DFT results

We ran r2SCAN on MoNi6Au in P4/mmm and found that its number of electrons in occupied 4d states per Mo atom is 5.3, its normalized first moment of the occupied Mo 4d projected density of states about E_F is -3.69 eV, its number of electrons in occupied 3d states per Ni atom is 8.8, its normalized first moment of the occupied Ni 3d projected density of states about E_F is -1.96 eV, its number of electrons in occupied 5d states per Au atom is 9.7 and its normalized first moment of the occupied Au 5d projected density of states about E_F is -5.16 eV.

When La4BiSbS2 in No. 10 is calculated with r²SCAN+rVV10, the number of electrons in occupied 5d states per La atom is 2.0, the number of electrons in occupied 4f states per La atom is 0.2, the normalized first moment of the occupied La 4f projected density of states about E_F is -2.00 eV, the number of electrons in occupied 6s states per Bi atom is 1.5, the normalized first moment of the occupied Bi 6s projected density of states about E_F is -10.68 eV and the number of electrons in occupied 6p states per Bi atom is 3.6.

When Sc3Co7Zn2 in No. 166 is calculated with r2SCAN, the number of electrons in occupied 3d states per Sc atom is 2.0, the normalized first moment of the occupied Sc 3d projected density of states about E_F is -2.19 eV, the number of electrons in occupied 3d states per Co atom is 7.8, the normalized first moment of the occupied Co 3d projected density of states about E_F is -2.59 eV, the number of electrons in occupied 3d states per Zn atom is 9.9 and the normalized first moment of the occupied Zn 3d projected density of states about E_F is -7.62 eV.

When ordered Sr0.5Ca0.5MnO3 in No. 121 is calculated with r²SCAN+U, the number of electrons in occupied 3d states per Mn atom is 4.8, the centre of gravity of the occupied Mn 3d states with respect to the top of the valence band is -4.21 eV, the number of electrons in occupied 2p states per O atom is 5.1 and the centre of gravity of the occupied O 2p states with respect to the top of the valence band is -2.44 eV.